With DFT (r2SCAN), we obtain for a (101) slab of ScV2Al4 (space group I4/mmm, #139) a specific surface energy of 1.87 J m⁻². With DFT (r2SCAN), we obtain for a (116) slab of YAgIn2 (space group I4/mmm, #139) a work function of 3.81 eV. With r²SCAN+rVV10, we obtain for BaCo2N2 (space group I4/mcm, #140) a plasma energy along the a direction of 2.44 eV, a plasma energy along the b direction of 2.44 eV, a plasma energy along the c direction of 0.72 eV and a maximum directional plasma frequency ωp,max of 2.44 eV. Calculations on ordered Ga0.5Al0.5Sb (space group R3m, #160) with DFT (r2SCAN) yield a dh of 0.0 pC/N, a minimum principal converse piezoelectric coefficient d with the field along the polar axis of -1.1 pC/N, a maximum shear piezoelectric coefficient of 4.4 pC/N and a largest squared coupling factor of the thickness-shear mode of 0.6 %. Calculations on ordered Mg0.75Hg0.25Te (space group P-43m, #215) with r²SCAN with independent particles and G0W0's gap, at 589 nm yield a double refraction at 589 nm (if that is longer than the direct-gap wavelength) of 0.000 and a sub-direct-gap refractive index n(589 nm) of 2.60. Calculations on RhSbSe (space group P2_13, #198) with hybrid DFT (HSE06) yield a calculated bandgap of 1.19 eV. With DFT (r2SCAN), we obtain for the (01-15) surface of ZrFe3 (space group R-3m) a specific surface energy of 2.44 J m⁻². Calculations on lead hexathiohypodiphosphate (space group P2_1/c, #14) with r²SCAN+rVV10 yield a κL along the highest-κ direction at 300 K (r2SCAN, BTE) of 0.69 W/(m·K).